PBEsol on HSE06 geometries gives a pair made of a vacancy on the O sublattice and Al on the Y site in cubic yttrium oxide (charge -1, spin 1/2, on the Y site with 6 O at a mean 2.28 Å, about C1 symmetry, nucleus: Y with 5 O at 2.24 to 2.36 Å, with the most spin) (remark: hardly checked against measurements for such a metal; the orbital term is left out, and may be large; the isotropic part lacks core polarization) an isotropic ⁸⁹Y hyperfine coupling a of -13.8 MHz and an axial ⁸⁹Y hyperfine coupling b (A∥ = a + 2b) of -3.98 MHz.